pristine AlN(10-10), C atom (bonded to 3 F and C; one of 2 alike) of intact adsorbed hexafluoroacetylacetone (enol), θ = 1.08 nm⁻² by r²SCAN ΔSCF on r²SCAN+rVV10 geometries (remark: not checked against measurements; at best metastable, as a reacted form is lower; less sure, as electrons probably drifted into a level that the hole pulls down) → C 1s core-level shift relative to C bonded to 3 F and C in gas-phase Hhfac, averaged over 2 such atoms -1.53 eV, final-state (screening) part of the C 1s shift (relative to C bonded to 3 F and C in gaseous Hhfac, a mean over 2 such atoms) -1.72 eV
monoclinic HfO2(001)/amorphous SiO2 stack, Si atom (bonded to 1 F at 1.57 Å and 3 O at 1.61 to 1.67 Å; bonded to the added F; 1.4 Å into the amorphous SiO2 from the interface) at an O vacancy with added 2 F (charge 0; 0.1 Å into the amorphous SiO2 from the interface) in a stack by HSE06 ΔSCF (remark: atoms' shifts narrowly missed their lab check; one small model of the interface; atoms move off their sites; the frozen core made Si's shifts 12% too large in test molecules) → ΔBE(Si 2p) vs. the interior mean of defect-free amorphous SiO2 0.37 eV
RuO4 adsorbed on Ru(10-15) precovered with 8.9 CO per nm², 1.35 nm² cell by rev-vdW-DF2 (remark: the layer rearranges into a higher form than its reference, and a lower one may exist; the search may have missed a lower arrangement of the layer) → net Bader charge of the adsorbate -2.06 e, work function change upon adsorption, ΔΦ -0.23 eV, highest harmonic vibrational frequency of the adsorbate 655 cm^-1
the reaction cyclo[CCHCHCHCH]* → cyclo[CCCHCHCH]* + H* on Al/Cu-terminated θ-CuAl2(101) by rev-vdW-DF2 → C-H separation at the saddle point for the dissociating bond 1.67 Å, magnitude of the TS imaginary frequency with the slab atoms held fixed 725 cm^-1, transition-state net Bader charge of the adsorbate -1.96 e, change in forward activation energy on including zero-point energy -0.19 eV
P42/nmc tetragonal HfO2 containing 3.12% barium and 3.12% molybdenum on the metal sites, zero stress, one Hf30BaMoO64 special quasirandom structure (SQS) by HSE06 (remark: not checked against measurements; the tetragonal cell is distorted, and is tetragonal only on average) → one third of the trace of the optical dielectric tensor 4.45
oxygen at an interstitial site near the junction of orthorhombic-phase Hf0.5Zr0.5O2(100) and amorphous SiO2, 5.6 Å into the orthorhombic Hf0.5Zr0.5O2 from interface 2, bonded to 2 Hf + 1 O at charge 0, bonded to 2 Hf + 1 Zr at charge -2 by HSE06 (remark: one site in one model; this method missed its lab check) → Fermi contact coupling of 17O at the atom carrying the most spin, charge state -1 -75.1 MHz
the reaction Si2H6* → SiH3SiH2* + H* on Si-terminated tetragonal MoSi2(112) precovered with 4.8 Cl per nm², 1.24 nm² cell by rev-vdW-DF2 (remark: this method missed its lab check on clean surfaces' barriers; the surface itself rearranges; the layer rearranges into a higher form than its reference, and a lower one may exist; only an estimate, as no saddle converged) → ETS − EIS, with the adsorbed reactant as initial state 0.34 eV, reverse barrier referenced to the products adsorbed separately 0.71 eV, coverage-induced shift of the transition-state energy from its clean-surface value, both relative to the gas phase -0.02 eV
AlI3 on Al3Ti(110) with Al termination and an Cl precoverage of 10.0 per nm², in-plane cell area 1.4 nm² by rev-vdW-DF2 (remark: the surface itself rearranges; the layer has a lower arrangement that the search missed; may include a further rebuilding of the surface) → intra-adsorbate Al–I bond length 2.52 Å